First-principles data

Compound & Symmetry & Functional & Remark & net spin moment [Bohr magnetons per atom] \\
\hline
Cs$_{4}$PdSn$_{4}$ & C2/c, No. 15 & r2SCAN & - & 0.0 \\
Mg$_{3}$CrN$_{4}$ & I-42m, No. 121 & r2SCAN & - & 0.0 \\
SrZnSi$_{2}$O$_{6}$ & C2/c, No. 15 & PBE & - & 0.0 \\
KLiSi$_{2}$O$_{5}$ & P2$_{1}$, No. 4 & PBE & - & 0.0 \\
NiPd$_{2}$ & R-3m, No. 166 & r2SCAN & - & 0.0 \\
KSbF$_{6}$ & Fm-3m, No. 225 & PBE & - & 0.0 \\
Li$_{10}$CuO$_{4}$(O$_{2}$)$_{2}$ & P-4, No. 81 & r2SCAN & - & 0.0 \\
Zn3Sn3As2P4 & Cm & r2SCAN & - & 0.0 \\
CeAs$_{5}$ & P2$_{1}$/m, No. 11 & r2SCAN & the magnetic order is undecided & 0.0 \\
MgUF$_{6}$ & R-3, No. 148 & r2SCAN+rVV10 & - & 0.2 \\
YThB4 & Immm & r2SCAN & - & 0.0 \\
Cs2NiF6 & Fm-3m & r2SCAN & - & 0.0 \\
CsNaLa$_{2}$O$_{4}$ & Pm, No. 6 & r2SCAN+rVV10 & - & 0.0 \\
KNiFeF$_{6}$ & P4$_{2}$/mmc, No. 131 & PBE & - & 0.0 \\
Ba$_{3}$SrSnTeS$_{4}$ & P4/nmm, No. 129 & r2SCAN & - & 0.0 \\
LaGdNiAu & Amm2 & r2SCAN & - & 1.9 \\